Simulation summary

the breaking of the Si–N bond by aqueous H$_{3}$PO$_{4}$ plus H$_{3}$O⁺ in a Si(OSiH$_{3}$)(NH$_{2}$)$_{2}$-NHSiH$_{3}$ cluster representing silicon oxynitride (3 additional explicit water molecules, 1 M preassociated etchant, associative pathway) was studied in r2SCAN-D4/SMD//B3LYP-D4 (remark: this method missed its lab check; probably overstates the barrier, as another protonated group would leave first; ωB97M-V's Si-N barriers are far below those from measured etch rates), where its Gibbs free energy barrier at 25 °C (largest rise from the reactants or any preceding minimum) equals 37.7 kJ mol⁻¹ and its log10 k (Eyring, per bond, k in s⁻¹, 25 °C, 1 M preassociated etchant) equals 6.2.

Within transition-state theory on r2SCAN+rVV10, the etch step *Zn + *OH + HF(g) + H2O(g) → *Zn-F + H2O(g) + H2O(g) (HF turning OH into H2O, with H2O as the proton's relay) on hydroxylated wurtzite ZnO(10-10), with 3.0 terminal OH, 3.0 bridging OH and 3.0 H2O per nm² (1.34 nm² cell) (remark: not checked against measurements; the products lie above the transition state) is found to have a log10 k (k in s⁻¹, reaction from the adsorbed state, 25 °C) of 10.3, a log10 k (k in s⁻¹, reaction from the adsorbed state, 250 °C) of 11.5 and a log10 k (k in s⁻¹, reaction from the adsorbed state, 600 °C) of 12.2.